r2SCAN meta-GGA gives AlCrV [P3m1] a reflectance (450 nm) of 53 %, a reflectance (550 nm) of 56 %, a reflectance (633 nm) of 50 % and a reflectance (650 nm) of 50 %.